Computed values

formula; case; functional; remark; result
non-crystalline Ga-Zn oxide of metal composition Ga:Zn = 1:1; O atom (bonded to 2 Ga and 1 Zn at 1.82 to 1.93 Å), melt-quench model no. 5, without defects; DFT (r2SCAN); "such values missed their lab check; a learned potential made the glass; the sign means little, as η is near 1"; "quadrupole coupling C_Q of ¹⁷O 4.75 MHz; field-gradient asymmetry η 0.95"
non-crystalline In–Ga–Zn oxide with [In]:[Ga]:[Zn] = 1:3:6; O atom (bonded to 1 In, 1 Ga and 2 Zn at 1.85 to 2.32 Å), melt-quench model no. 7, without defects; HSE06 on r2SCAN geometries; "such values missed their lab check; a learned potential made the glass; the sign means little, as η is near 1"; quadrupole coupling C_Q of ¹⁷O 3.31 MHz
non-crystalline Ga-Zn oxide of metal composition Ga:Zn = 5:1; "O atom (bonded to 2 Ga and 2 Zn; 3.74 Å from the defect) at an O vacancy holding two H (charge 0; as two H on metals; the missing O was bonded to 3 Ga; nearest metals Ga at 1.8 Å, Ga at 2.1 Å, Ga at 2.2 Å, Ga at 3.1 Å and Zn at 3.4 Å)"; LAK on r2SCAN geometries; "such values missed their lab check; a learned potential made the glass; the sign means little, as η is near 1"; quadrupole coupling C_Q of ¹⁷O -2.54 MHz
amorphous Ga2O3; "O atom (bonded to 3 Ga; 3.27 Å from the defect) at an O vacancy holding one H (charge +1; as H on metal; the missing O was bonded to 3 Ga; nearest metals Ga at 1.8 Å, Ga at 2.1 Å, Ga at 2.4 Å, Ga at 3.2 Å and Ga at 3.5 Å)"; HSE06 on r2SCAN geometries; "such values missed their lab check; a learned potential made the glass"; quadrupole coupling C_Q of ¹⁷O 6.58 MHz
low-density a-InGaZnO4 (ρ = 5.53 g/cm³); "O atom (bonded to 1 Ga and 3 Zn; to 1 Ga and 2 Zn without the defect; 3.42 Å from the defect) at an O vacancy holding one H (charge -1; as H on metal; the missing O was bonded to 1 Ga and 2 Zn; nearest metals Zn at 1.2 Å, Zn at 1.8 Å, Ga at 1.9 Å, Zn at 3.3 Å and Ga at 3.8 Å)"; LAK on r2SCAN geometries; "such values missed their lab check; a learned potential made the glass; it may ionize in a larger cell; metals trap two of the electrons, and in HSE06 such forms are almost never as stable as charge +1"; quadrupole coupling C_Q of ¹⁷O -2.16 MHz
non-crystalline In-Zn oxide of metal composition In:Zn = 2:1; "O atom (bonded to 4 In; to 3 In without the defect; 2.30 Å from the defect) at an O vacancy (charge +2; the missing O was bonded to 3 In and 1 Zn; nearest metals In at 2.3 Å, In at 2.3 Å, In at 2.6 Å, Zn at 2.7 Å and In at 3.3 Å)"; LAK on r2SCAN geometries; "such values missed their lab check; a learned potential made the glass; includes a lasting rearrangement of the glass"; quadrupole coupling C_Q of ¹⁷O 3.68 MHz
non-crystalline In–Ga–Zn oxide with [In]:[Ga]:[Zn] = 2:3:1; "O atom (bonded to 1 In and 2 Ga; 3.04 Å from the defect) at interstitial H (charge -1; as a hydroxyl; nearest metals Ga at 2.6 Å, Ga at 2.6 Å, Ga at 2.8 Å, Ga at 3.4 Å and Zn at 3.4 Å)"; DFT (r2SCAN); "such values missed their lab check; a learned potential made the glass; it may ionize in a larger cell; metals trap two of the electrons, and in HSE06 such forms are almost never as stable as charge +1"; "quadrupole coupling C_Q of ¹⁷O 4.98 MHz; field-gradient asymmetry η 0.89"
non-crystalline In–Ga–Zn oxide with [In]:[Ga]:[Zn] = 10:1:1; O atom (bonded to 3 In at 2.11 to 2.26 Å), melt-quench model no. 6, without defects; DFT (r2SCAN); "such values missed their lab check; a learned potential made the glass; the sign means little, as η is near 1"; "quadrupole coupling C_Q of ¹⁷O 2.12 MHz; field-gradient asymmetry η 0.96"
non-crystalline In–Ga–Zn oxide with [In]:[Ga]:[Zn] = 3:1:1; "O atom (bonded to 4 In; 2.64 Å from the defect) at an O vacancy (charge 0; the missing O was bonded to 2 In, 1 Ga and 1 Zn; nearest metals Ga at 1.4 Å, In at 2.0 Å, In at 2.2 Å, Zn at 2.6 Å and Ga at 3.2 Å)"; HSE06 on r2SCAN geometries; "such values missed their lab check; a learned potential made the glass; it may ionize in a larger cell"; quadrupole coupling C_Q of ¹⁷O -2.11 MHz
amorphous In-Zn oxide (In:Zn = 1:5); "O atom (neighbours Zn at 1.89 Å (which has 4 O), Zn at 1.95 Å (4 O), Zn at 1.97 Å (4 O), Zn at 2.07 Å (4 O); 3.86 Å from the defect) at an O vacancy (charge 0; the missing O was bonded to 2 In and 2 Zn; nearest metals In at 1.5 Å, Zn at 2.0 Å, In at 2.5 Å, Zn at 2.5 Å and Zn at 3.3 Å)"; LAK on r2SCAN geometries; "such values missed their lab check; a learned potential made the glass; includes a lasting rearrangement of the glass"; "quadrupole coupling C_Q of ¹⁷O 1.28 MHz; field-gradient asymmetry η 0.77"
non-crystalline In-Ga oxide of metal composition In:Ga = 1:5; "O atom (bonded to 1 In and 2 Ga; 2.80 Å from the defect) at an O vacancy holding one H (charge +1; as H on metal; the missing O was bonded to 1 In and 2 Ga; nearest metals Ga at 1.7 Å, In at 2.2 Å, Ga at 2.8 Å, Ga at 3.0 Å and Ga at 3.3 Å)"; DFT (r2SCAN); "such values missed their lab check; a learned potential made the glass; includes a lasting rearrangement of the glass"; "quadrupole coupling C_Q of ¹⁷O 2.58 MHz; field-gradient asymmetry η 0.48"
non-crystalline In–Ga–Zn oxide with [In]:[Ga]:[Zn] = 4:1:1; "O atom (bonded to 2 In and 1 Ga; to 3 In and 1 Ga without the defect; 3.48 Å from the defect) at an O vacancy (charge 0; the missing O was bonded to 4 In; nearest metals In at 2.0 Å, In at 2.1 Å, In at 2.5 Å, In at 2.7 Å and Ga at 3.4 Å)"; HSE06 on r2SCAN geometries; "such values missed their lab check; a learned potential made the glass; the sign means little, as η is near 1"; quadrupole coupling C_Q of ¹⁷O 3.69 MHz